We ran DFT-PBEsol on the (1 0 0) surface plane of Al3P2Sb (Imm2, orthorhombic) (12.1 Å film) and found that its electron affinity is 4.48 eV.
We ran MACE-MPA-0 (machine-learned potential) on a neutral native Al interstitial in ordered In0.5Al0.5S (I4/mcm, tetragonal) (32-atom cell, from the pure elements) and found that its formation energy is 1.16 eV.